Computed values

aluminum fluoride, primary knock-on aluminum atom, α-AlF3 structure, bonded to 6 F, 176-atom cell at 0 K, kicked about 3° off [10-10], 40° from pointing at a bonded neighbour, on a line that passes 1.1 Å from the F atom 1.4 Å ahead, one trajectory after a recoil of 81 eV; r²SCAN molecular dynamics; potential energy increase ΔU with respect to the ideal lattice after 3.28 fs 8.39 eV; potential energy increase ΔU with respect to the ideal lattice after 4.72 fs 13.51 eV; potential energy increase ΔU with respect to the ideal lattice after 7.28 fs 11.84 eV; potential energy increase ΔU with respect to the ideal lattice after 11.01 fs 13.80 eV; potential energy increase ΔU with respect to the ideal lattice after 15.95 fs 20.45 eV; potential energy increase ΔU with respect to the ideal lattice after 23.67 fs 24.59 eV
reaction NiH(tmeda)Cl* + H* → Ni(tmeda)Cl* + H2* on Al-terminated NiAl(100), tmeda: tetramethylethylenediamine; RPBE//rev-vdW-DF2 (remark: this method puts whole depositions too far uphill); reaction energy with each species adsorbed separately 0.90 eV
aminated m-HfO2(001) carrying 3.8 μ2-NH2 and 3.8 μ2-OH per nm², band of the bend of OH bonded to two Hf (the 3rd highest in wavenumber of 3 such; 2 modes per cell) at the reacting site after the step N-H* + HfCl4 → N-HfCl3* + HCl, 1.1 nm² cell; PBEsol (remark: not checked against measurements; the product may have lower forms; rough, from few k-points); total in-plane IR intensity per cell (both components added) 260 km/mol
amorphous-phase ZrSiO4, reaction Si-O + NH3 → Si-NH2 + H-O of one molecule with one Si-O bond, at one 1.68 Å bond picked for a low product, with the attacked Si bonded to 4 O, and the leaving O to 1 Si and 2 Zr at angles of 101° and 129° to the bond; transition-state theory on r²SCAN+rVV10 (remark: not checked against measurements; a learned potential made the glass; other bonds change too; the search is unsure in glasses with a metal; includes the molecule's move from another atom, where it may react more easily; no tunnelling or back reaction); log₁₀ k (k in s⁻¹, from the reactant complex, 400 °C) -6.3; log₁₀ k (k in s⁻¹, from the reactant complex, 900 °C) 1.7